ReSc6As2 in P-62m by derived from VASP (r²SCAN) and from the RPA on formation and cohesion (on r²SCAN's orbitals) → random-phase approximation energy of formation relative to the DFT value 0.04 eV atom⁻¹
Zn3O2 in P3m1 by r2SCAN meta-GGA → ρ_calc 5.92 g cm⁻³, E_hull (compound itself excluded from the hull) 47 meV per atom, cohesive energy of the solid 3.28 eV atom⁻¹, electronic DOS g(E_F) 0.08 per eV per atom
TaZrN3 in Cmcm by r2SCAN meta-GGA → net spin moment 0.00 μB per atom
Ir5O8 in P21/c by the learned potential PET-MAD, at its own relaxed structure and not DFT's → volume V after geometry optimisation with a machine-learned force field 11.19 Å³ per atom, E_f (MLIP energies, MLIP-relaxed geometries) -0.612 eV atom⁻¹, ML-potential decomposition energy (negative if stable, all structures relaxed with the same potential) 262 meV per atom